DFT results

Si2Cl6 on clean Ir(111), 0.98 intact molecules per nm² / vdW-DF2 (remark: the same calculation in r2SCAN+rVV10 missed its lab check; at best metastable, as a reacted form is lower in r2SCAN+rVV10) / adsorption energy E_ads (negative = exothermic) -0.52 eV
S on the Mo sublattice in 2D Janus MoSSe (2H, free-standing monolayer) / HSE06 (remark: not checked against measurements) / formation energy when neutral (from α-S and bcc Mo) 6.48 eV